Ta2Hf3N3 (I4/mmm) by DFT-r2SCAN => volume per atom 13 Å³/atom
W3Ta3Ge2 (R32) by DFT-r2SCAN => volume per atom 16 Å³/atom
CrRhO4H2 (Pmc21) by r²SCAN+U+rVV10 => volume per atom 9 Å³/atom
NH4FeS2 (I-42d) by DFT-r2SCAN => volume per atom 14 Å³/atom
CrCsBrCl2 (P4/mbm) by r²SCAN+U+rVV10 => volume per atom 27 Å³/atom
Tl3CsF4 (Cm) by DFT-r2SCAN => volume per atom 24 Å³/atom
AuBaSi (P63/mmc) by DFT-r2SCAN => volume per atom 27 Å³/atom
Mg3B5C (P-62m) by DFT-PBE => volume per atom 9 Å³/atom